First-principles data

Q: What does r2SCAN+rVV10//rev-vdW-DF2 give for the surface reaction SiHOCH(CH₂N(CH₃)₂)(CH₃)(ads) → dmap(ads) + SiH(ads) on Cu(111) (dmap: 1-dimethylamino-2-propoxide) (remark: the same calculation in rev-vdW-DF2 missed its lab check)?
A: The activation barrier from the adsorbed reactant is 1.05 eV.

Task: estimate the r2SCAN-D4//ωB97X-D3(BJ) result for the gas-phase reaction Si(CH3)3(NHSi(CH3)3) + SiF(OH)(OSiH3)2 → Si(CH3)3(OSiF(OSiH3)2) + Si(CH3)3(NH2) (second reactant: a molecular model of a silanol beside a fluoride; surface modeled: silica) (remark: not checked against measurements).
Answer: reaction enthalpy at 298 K -61.6 kJ/mol